CdNa4Sb2 (#166) / HSE / computed electronic band gap 1.20 eV
Pd4PbAs3 (Imm2) / r²SCAN / fraction of incident solar radiation absorbed by a flat surface 37 % / −ε′/ε″ (633 nm) 0.28 / reflectance (633 nm) 61 % / T_vis (daylight, 10 nm thick film) 24 % / difference in reflectivity between polarization directions at a wavelength of 633 nm 11 points / second-highest principal plasma energy divided by the highest 0.69
Hg2Na2Sm2Tl3 (#164) / r²SCAN / formation energy from the elements -0.32 eV atom⁻¹
CoGa4Ti5 (#123) / r²SCAN / transport spin polarisation Pt (negative for minority spin) 0.0 % / minimum plasma energy ħω_p over all directions 2.24 eV / largest plasma energy ħω_p along any direction 4.02 eV / ρλ 14.2 10⁻¹⁶ Ω m² / resistivity–mean free path product along the most favorable axis 10.9 10⁻¹⁶ Ω m² / highest ρλ among the transport axes 34.9 10⁻¹⁶ Ω m²
Cl3InSn (#148) / r2SCAN+rVV10 / magnetic moment 0.00 Bohr magnetons per atom
CsGeInTe4 (#5) / r2SCAN+rVV10 / volume per atom 39.9 A^3/atom
HfWB4 (Immm) / GGA-PBEsol / crystallographic density Dx 12.31 g/cm^3 / total DOS at the Fermi energy 0.26 per eV per atom
Co2Ge2NbSi2Y (#71) / r²SCAN / RMS Fermi velocity vF,rms 3.01 10⁵ m/s / plasma energy ratio max(ħω_p)/min(ħω_p) 1.31